With r2SCAN meta-GGA, we obtain for the (0001) face of tungsten dinitride (WN2) (P63/mmc) a surface energy σ of 1.66 J/m2.
With r²SCAN+rVV10, we obtain for the (100) face of K3TiMnFeAs4 (Aem2) a surface energy σ of 0.64 J/m2.
Calculations on the (11-1) face of SrCaTiGeO6 (Pc) with r2SCAN meta-GGA yield a surface energy σ of 1.28 J/m2.
Calculations on the (10-12) face of Ca4Mg3H14 (P-62m) with r2SCAN meta-GGA yield a surface energy σ of 0.68 J/m2.
Calculations on the (211) face of Fe4Co4C (I4/mmm) with r2SCAN meta-GGA yield a surface energy σ of 2.39 J/m2.
With r2SCAN meta-GGA, we obtain for the (0001) face of ScBeCF (P63mc) (remark: may be polar) a surface energy σ of 1.01 J/m2.
With r2SCAN meta-GGA, we obtain for the (210) face of MnCoAl (P42/mnm) a surface energy σ of 2.06 J/m2.
With r²SCAN+rVV10, we obtain for the (11-20) face of Ba2Hg6ScCr3Os4O24 (R-3) a surface energy σ of 1.32 J/m2.
With r2SCAN meta-GGA, we obtain for the (103) face of In2SnTe (Pmma) a surface energy σ of 0.35 J/m2.
With r²SCAN+D4, we obtain for the (013) face of sulfur (S) (Pnnm) a surface energy σ of 0.13 J/m2.
With r2SCAN meta-GGA, we obtain for the (210) face of LuCoC (P21/c) (no spin) a surface energy σ of 1.55 J/m2.
Calculations on the (0001) face of 1T-cobalt ditelluride (no spin) with r2SCAN meta-GGA yield a surface energy σ of 0.17 J/m2.
With r2SCAN meta-GGA, we obtain for the (001) surface of Mg3GaN3 (Cc) (remark: may be polar) a surface energy σ of 1.10 J/m2.
Calculations on the (101) face of keutschite (AgCu2AsS4) with r²SCAN+rVV10 yield a surface energy σ of 0.53 J/m2.
With r2SCAN meta-GGA, we obtain for the (11-20) face of Ta2Co3Ni (R-3m) a surface energy σ of 2.77 J/m2.
With r2SCAN meta-GGA, we obtain for the (10-1) face of GdRuO4 (Pc) (remark: may be polar) a surface energy σ of 1.20 J/m2.